trigonal GaBNP in #156, (11-20) surface plane, 7.9 Å film by DFT-r2SCAN → VBM depth below vacuum 5.41 eV
orthorhombic uranic oxide in #19, (100) surface plane, 5.2 Å film by r2SCAN+rVV10 → VBM depth below vacuum 8.04 eV
monoclinic Ga<sub>2</sub>PAs in #11, (010) surface plane, 13.7 Å film by DFT-HSE06 → VBM depth below vacuum 5.26 eV
hexagonal strontium monoxide in #194, (10-11) surface plane, 14.9 Å film by N12-SX → VBM depth below vacuum 5.09 eV
SrS3 in P-421m, (100) surface, 10.0 Å film by DFT-r2SCAN → VBM depth below vacuum 5.37 eV
tetragonal MgZnO<sub>2</sub> in #129, (100) surface plane, 6.0 Å film by r2SCAN+rVV10 → VBM depth below vacuum 4.89 eV
chalcopyrite CuBSe<sub>2</sub>, (110) surface plane, 9.3 Å film by WC → VBM depth below vacuum 5.18 eV
HgZn4STe4 in R3m, (11-20) surface, 4.3 Å film by DFT-PBEsol → VBM depth below vacuum 5.45 eV